- MnBa2TeO6 [P4/mmm]: r2SCAN meta-GGA net spin moment 0.41 μ_B/atom